DFT results

At the r²SCAN+rVV10 level, hexagonal PtSrSb(10-10) in P-6m2, no. 187 (terminated by a half-occupied layer of Sr, with Pt beneath) shows a work function of 2.08 eV.
According to r²SCAN+rVV10, the (0001) surface of Ba5Sb3 in P63/mcm (ending in half a plane of Ba over Ba3Sb3, from the bulk band edges) has an ionization energy of 2.05 eV.
According to r²SCAN with HSE06 band edges, interstitial H in cerussite (PbCO3) in Pnma (in the growth that favours it most) has a formation energy with Fermi level in mid gap of 0.94 eV.
At the r2SCAN level, hexagonal In3Rh2Ti3(0001) in P-62m, no. 189 (terminated by a half-occupied layer of Ti, with Rh2In3 beneath) shows a tensile surface stress averaged over directions of 0.6 N/m.
According to HSE06, the V_B–C_N pair in h-boron nitride in P63/mmc, no. 194 (remark: C_N–v_B(+2) can rearrange into a lower defect; C_N–v_B can rearrange into a lower defect) has a net spin moment (charge +2) of 0 μB.
According to r2SCAN, monoclinic Sc6As2S(001) in C2/m, no. 12 (As-terminated, with Sc beneath) has a work function of 3.27 eV.
At the r²SCAN with HSE06 band edges level, an Al_Mg center in calcium ferrite-type magnesium aluminium oxide shows an emission width at 300 K (hole capture at charge 0) of 0.88 eV.
At the r2SCAN level, a disordered solid solution of Ti0.75Lu0.25B2 in P6/mmm, no. 191 shows a formation energy of -0.99 eV per atom.